1. Rh-Pd-Zn-Ga compound RhPdZnGa, slab model of the (110) surface, thickness: approx. 8 Å: BLYP (remark: doubtful) density of states within about 0.2 eV of the Fermi level 0.383 states/eV per atom
2. NbRhSb (niobium rhodium antimonide) [F$\bar{4}$3m, no. 216], (110)-oriented surface, t$_{film}$ = 6.5 Å: r²SCAN (remark: doubtful) density of states within about 0.2 eV of the Fermi level 0.362 states/eV per atom, largest spin moment on one atom 0.231 μB
3. Sn-Au compound SnAu [Pm$\bar{3}$m, no. 221]: GGA-PBEsol density of states within about 0.2 eV of the Fermi level 0.416 states/eV per atom, mean Fermi velocity 12.90 10⁵ m/s
4. Sc$_{2}$VC$_{2}$ (scandium vanadium carbide) [C2/c, no. 15], (010)-oriented surface, t$_{film}$ = 9.7 Å: r²SCAN density of states within about 0.2 eV of the Fermi level 0.731 states/eV per atom
5. Ba-Pt-Ag compound Ba$_{4}$PtAg$_{2}$ [C2/m, no. 12], (110)-oriented surface, t$_{film}$ = 13.5 Å: r²SCAN density of states within about 0.2 eV of the Fermi level 0.618 states/eV per atom
6. Mo-Ag compound Mo$_{6}$Ag [Fmmm, no. 69], (010)-oriented surface, t$_{film}$ = 11.0 Å: r2SCAN+D3(BJ)-ATM density of states within about 0.2 eV of the Fermi level 0.694 states/eV per atom
7. Mg-Pt-In compound MgPtIn [F$\bar{4}$3m, no. 216], (110)-oriented surface, t$_{film}$ = 11.1 Å: HSE density of states within about 0.2 eV of the Fermi level 0.420 states/eV per atom
8. Ta3Mo4 [R-3m], (0001) surface, 6.5 Å film: SCAN+rVV10 density of states within about 0.2 eV of the Fermi level 1.310 states/eV per atom
9. MnCu2Zn6 [C2/m], (010) surface, 3.8 Å film: r²SCAN (remark: not the ground state) density of states within about 0.2 eV of the Fermi level 0.458 states/eV per atom, largest spin moment on one atom 4.232 μB
10. Nb-Rh-Pt compound Nb$_{4}$RhPt$_{3}$ [P4/mmm, no. 123], (110)-oriented surface, t$_{film}$ = 5.9 Å: r2SCAN+SOC density of states within about 0.2 eV of the Fermi level 0.767 states/eV per atom
11. Ta3Mn [P4/mmm], (110) surface, 6.6 Å film: BEEF-vdW density of states within about 0.2 eV of the Fermi level 1.378 states/eV per atom
12. Pd4Au4Bi, (100) film, about 9 Å thick (on the ordered crystal's own axes), with Cu for the outermost Au: r²SCAN density of states within about 0.2 eV of the Fermi level 0.508 states/eV per atom
13. Pd-Ag-Cu compound Pd$_{3}$AgCu$_{2}$ [P$\bar{3}$m1, no. 164], (10$\bar{1}$0)-oriented surface, t$_{film}$ = 9.4 Å: r2SCAN+SOC density of states within about 0.2 eV of the Fermi level 0.533 states/eV per atom
14. Ag-Cu-In compound Ag$_{4}$CuIn$_{3}$ [P3m1, no. 156], (11$\bar{2}$0)-oriented surface, t$_{film}$ = 4.6 Å: LDA (remark: doubtful) density of states within about 0.2 eV of the Fermi level 0.401 states/eV per atom
15. Sr-Zr-Pd compound SrZrPd$_{2}$ [P4/mmm, no. 123], (110)-oriented surface, t$_{film}$ = 9.6 Å: HISS density of states within about 0.2 eV of the Fermi level 0.534 states/eV per atom
16. Zr$_{3}$O (zirconium oxide) [R$\bar{3}$c, no. 167], (10$\bar{1}$0)-oriented surface, t$_{film}$ = 4.8 Å: HSE density of states within about 0.2 eV of the Fermi level 0.618 states/eV per atom
17. Ta2WCu [P4/mmm], (110) surface, 4.6 Å film: r2SCAN+SOC density of states within about 0.2 eV of the Fermi level 0.870 states/eV per atom
18. ScGeSe3 [Cmc21], sheet, 1 layer: r2SCAN+rVV10 density of states within about 0.2 eV of the Fermi level 0.232 states/eV per atom
19. TaSiC$_{2}$ [Cm, no. 8]: GGA-PBEsol density of states within about 0.2 eV of the Fermi level 0.336 states/eV per atom
20. Mg-Ga compound Mg$_{3}$Ga [R$\bar{3}$m, no. 166], (0001)-oriented surface, t$_{film}$ = 9.9 Å: MS-B86bl (remark: doubtful: the k-mesh, or the interpolation on it, may be too coarse) density of states within about 0.2 eV of the Fermi level 0.463 states/eV per atom
21. Mg-Y-Ag compound Mg$_{2}$YAg [F$\bar{4}$3m, no. 216], (110)-oriented surface, t$_{film}$ = 9.9 Å: HSE density of states within about 0.2 eV of the Fermi level 0.542 states/eV per atom
22. Ta-Fe-Rh compound Ta$_{4}$FeRh, slab model of the (101) surface, about 8 Å thick, with ruthenium in place of the outermost iron: GGA-PBEsol density of states within about 0.2 eV of the Fermi level 1.141 states/eV per atom
23. RuCu [P-6m2], (11-20) surface, 7.8 Å film: r²SCAN (remark: doubtful) density of states within about 0.2 eV of the Fermi level 1.217 states/eV per atom
24. HfTiSiGe (010) [P2$_{1}$/m, no. 11], t$_{film}$ = 5.5 Å: GGA-PBEsol density of states within about 0.2 eV of the Fermi level 0.490 states/eV per atom
25. Fe-Pt compound FePt$_{2}$ [I4/mmm, no. 139], (001)-oriented surface, t$_{film}$ = 11.3 Å: rVV10 density of states within about 0.2 eV of the Fermi level 0.870 states/eV per atom, spin polarisation near the Fermi level -24.82 %, largest spin moment on one atom 2.929 μB
26. Pt3NiAl5 [P3m1]: r²SCAN density of states within about 0.2 eV of the Fermi level 0.461 states/eV per atom
27. Zr2Ta2Rh [I4/mmm], (110) surface, 4.7 Å film: r2SCAN+D3(BJ)+SOC density of states within about 0.2 eV of the Fermi level 1.233 states/eV per atom
28. TiGe (titanium germanide) [Cmcm, no. 63]: HSE density of states within about 0.2 eV of the Fermi level 0.363 states/eV per atom, mean Fermi velocity 3.418 10⁵ m/s
29. zirconium disilicide (ZrSi$_{2}$) [Cmcm, no. 63]: HSE12s density of states within about 0.2 eV of the Fermi level 0.191 states/eV per atom
30. V-Mn compound V$_{3}$Mn [Fm$\bar{3}$m, no. 225]: OFR2 density of states within about 0.2 eV of the Fermi level 1.060 states/eV per atom, mean Fermi velocity 3.935 10⁵ m/s
31. TiRu6Al5 [Cmmm], (010) surface, 6.3 Å film: HISS density of states within about 0.2 eV of the Fermi level 0.329 states/eV per atom
32. Ca$_{2}$Cu$_{3}$O$_{5}$ (calcium copper oxide) [Cmmm, no. 65], (100)-oriented surface, t$_{film}$ = 5.8 Å: WC density of states within about 0.2 eV of the Fermi level 0.360 states/eV per atom